First-principles data

According to r²SCAN-D4//PBE0-D3(BJ), the gas-phase reaction SnHEt3 → SnEt3 + H has a bond strength as the dissociation enthalpy at T = 298 K of 302.7 kJ/mol.
According to ωB97M-V//PBE0-D3(BJ), the gas-phase reaction InCl2(hfac) → InCl2 + hfac (hfac: hexafluoroacetylacetonato) (remark: not checked against measurements) has a bond strength as the dissociation enthalpy at T = 298 K of 367.3 kJ/mol, a reaction Gibbs free energy at 298 K and 1 bar of 304 kJ/mol, a reaction Gibbs free energy at 500 K and 1 bar of 258 kJ/mol and a reaction Gibbs free energy at 700 K and 1 bar of 213 kJ/mol.